Computed values

| crystal | symmetry | system | theory | remark | result | expt. |
|---|---|---|---|---|---|---|
| SrCu3InS4 | Ama2, No. 40 | - | rSCAN | doubtful: it includes the strain energy of another functional's geometry | ΔE_f -0.9 eV per atom | - |
| Lu2ScAlO6 | C2/m | -3% uniaxial strain along [010] | r2SCAN | - | a 9.309 Å; b-axis lattice constant 5.204 Å; lattice parameter c 5.351 Å; calculated density 7.897 g/cm³; average nearest-neighbor distance ⟨d_NN⟩ 1.967 Å; shortest center-to-vertex distance in the Lu coordination polyhedron 2.180 Å | - |
| Ti2SnN | P63/mmc, No. 194 | - | SCAN | - | V/N 14 Å³/atom | - |
| WCoCu | I4mm, No. 107 | - | AM05 | - | V/N 12 Å³/atom | - |
| Cd2Al2S2Se3 | P-3m1, No. 164 | - | rev-vdW-DF2 | - | ΔE_f -0.8 eV per atom | - |
| HgZn3S2Te2 | R3m, No. 160 | - | PET-MAD-S 1.6 (machine-learned potential) | - | Hill-averaged shear modulus G_H 23.14 GPa; VRH Young's modulus 60.74 GPa; elastic stiffness constant C11 84.08 GPa; elastic stiffness constant C12 34.56 GPa; elastic stiffness constant C13 35.40 GPa; elastic stiffness constant C33 111.2 GPa | - |
| LuRhH6 | R-3m, No. 166 | - | MS0 | - | effective mass of electrons 0.54 m0 | - |
| H4SnNI3 | R3, No. 146 | - | HSE06 | - | effective mass of electrons 0.50 m0 | - |
| HfFe5 | F-43m, No. 216 | -1% biaxial strain in the (001) plane | PBEsol | - | density of states within about 0.2 eV of the Fermi energy 0.924 states/eV per atom; degree of spin polarisation around E_F -23.12 %; maximum local spin moment 2.754 μ_B; E_MCA (positive: easy axis, negative: easy plane) 0.009 meV per atom; magneto-crystalline anisotropy energy (MAE) per volume (positive values favour an easy axis) 0.113 MJ/m³; orbital part of the moment on the most strongly magnetic element 0.054 μ_B | - |
| Bi3GaS3Te3 | Pm, No. 6 | - | rev-vdW-DF2 | - | ΔE_f -0.3 eV per atom | - |
| CoCu3 | Cmcm, No. 63 | spins up-up-down-down | PBEsol+SOC | - | total magnetic moment per atom 0.0 μB per atom | - |
| TiWGe | P4/nmm, No. 129 | - | PET-OMat-S (machine-learned potential) | - | V/N 16 Å³/atom | - |
| TaMoSi2C4 | P3m1, No. 156 | - | r²SCAN+SOC | - | density of states within about 0.2 eV of the Fermi energy 0.397 states/eV per atom | - |
| Pb5Se6 | R-3m, No. 166 | - | rev-vdW-DF2 | - | V/N 29 Å³/atom | - |
| HfRh | Pmma | - | AM05 | doubtful: it includes the strain energy of another functional's geometry | ΔE_f -0.8 eV per atom | HfRh (phase not stated): formation enthalpy = -191.6 kJ/mol (calorimeter at 1400 K, high-temperature mixing calorimetry) |
| CuCo5 | Cmmm, No. 65 | +2.25% biaxial strain in the (100) plane | HSE03 | doubtful: the cells may be in different spin or electronic states, so their differences needn't come from the stated change | density of states within about 0.2 eV of the Fermi energy 0.389 states/eV per atom; degree of spin polarisation around E_F -47.44 %; maximum local spin moment 2.111 μ_B | - |
| calcium fluoride | Fm-3m, No. 225 | -1.5% biaxial strain in the (110) plane | MACE-MPA-0 (machine-learned potential) | - | E_strain 2.428 meV per atom; mean in-plane normal stress in the tension-positive convention -1.893 GPa | - |
| Sc2CoSiGe | C2/m, No. 12 | - | LDA | doubtful: it includes the strain energy of another functional's geometry | ΔE_f -0.9 eV per atom | - |
| Ba4MgZn3Ge4 | Imm2 | - | HSE06 | - | calculated electronic band gap 0.0 eV | - |
| β-GaS | P63/mmc | +6.75% shear strain between [11-20] and [1-100] | rev-vdW-DF2 | - | effective mass of electrons 0.40 m0 | - |
| MnAlB | C2/m, No. 12 | +3.6% biaxial strain in the (001) plane, other dimensions held | r2SCAN | - | E_strain 36.25 meV per atom; mean in-plane normal stress in the tension-positive convention 14.30 GPa | - |
| LaTaN2O | P3221 | - | HSEsol | - | effective mass of electrons 0.34 m0 | - |
| Ag5Al4 | P-1, No. 2 | +0.75% uniaxial strain along [001] | PBEsol | - | density of states within about 0.2 eV of the Fermi energy 0.214 states/eV per atom; E_strain 0.342 meV per atom; uniaxial stress (tension positive) 1.017 GPa | - |
| Cd2Si2PAs3 | Cm, No. 8 | P1 order with 50% unlike pairs | r2SCAN | - | calculated density 4.722 g/cm³; average nearest-neighbor distance ⟨d_NN⟩ 2.350 Å; a 11.44 Å; b-axis lattice constant 8.028 Å; lattice parameter c 8.217 Å; ∠(a, c) of the conventional cell 90.16 degrees | - |